Calculated properties

We ran PBEsol, with HSE06's band energies on Ag₂ZnSiTe₄ [I4̄, tetragonal] (carriers: electrons) and found that its n-type Seebeck coefficient magnitude predicted by that model for 10¹⁸ carriers/cm³ is 210 μV/K and its DOS effective mass m*d of electrons with HSE06 band energies is 0.14 m₀.

We ran PBEsol, with HSE06's band energies on MoSe2 [R3m] and found that its n-type Seebeck coefficient magnitude predicted by that model for 10¹⁸ carriers/cm³ is 440 μV/K, its DOS effective mass m*d of electrons with HSE06 band energies is 1.15 m₀, its acoustic-phonon share of the inverse hole mobility 1/μh (nearest 5%) is 55 %, its hole momentum relaxation time is 100 fs, its c-axis hole mobility (tetragonal, trigonal or hexagonal crystal) is 120 cm²/(V s) and its hole mobility μh along the most favorable axis, calculated with full matrix elements is 290 cm²/(V s).

We ran PBEsol, with HSE06's band energies on YGaN₂ [Pmc2₁, orthorhombic] and found that its n-type Seebeck coefficient magnitude predicted by that model for 10¹⁸ carriers/cm³ is 290 μV/K and its DOS effective mass m*d of electrons with HSE06 band energies is 0.28 m₀.